When cubic LaTiO3 (Pm-3m) (at 8 GPa) is calculated with SCAN, the density of states within about 0.2 eV of the Fermi energy is 0.388 states/eV per atom.
We ran r2SCAN on TiCo₄Ge₃ (I4/mmm) and found that its density of states within about 0.2 eV of the Fermi energy is 0.250 states/eV per atom, its spin polarisation near the Fermi level is 75.94 % and its largest atomic spin magnetic moment is 1.054 Bohr magnetons.
We ran LDA on NbRhCoCu (F-43m) and found that its density of states within about 0.2 eV of the Fermi energy is 0.325 states/eV per atom and its avg. Fermi velocity v_F is 4.067 10⁵ m/s.
When Lu3PdNi2 (P4/mmm) (+2% biaxial strain in the (100) plane) is calculated with r2SCAN, the density of states within about 0.2 eV of the Fermi energy is 0.604 states/eV per atom, the strain energy is 7.946 meV per atom and the average in-plane stress (σ_xx + σ_yy)/2 (tensile > 0) is 3.644 GPa.